Simulation summary

DFT (PBEsol) predicts that the band of the wag of AsH2 bonded to Si (one mode per cell) at the reacting site after the step AsH3(g) → AsH2* + H* (at two bonded surface atoms (bare Si and bare Si)) on otherwise H-terminated Si(110) (1.3 nm² surface cell) (remark: not checked against measurements; the product may have lower forms; rough, from few k-points) has a total in-plane IR intensity per cell (both components added) of 21 km/mol.

DFT (PBEsol) gives the band of the bend of OH bonded to Si (the lower in wavenumber of 2 such; one mode per cell) at the reacting site after the step O-HfCl3* + NH3 → O-HfCl2(NH2)* + HCl (earlier: HfCl4 binds at O-H and loses Cl as HCl) on α-cristobalite SiO2(101) with 4.9 single silanols per nm² (1.6 nm² cell) (remark: not checked against measurements; the product may have lower forms; less sure, as it couples to atoms that were held) an infrared intensity per cell for polarization perpendicular to the surface of 35 km/mol.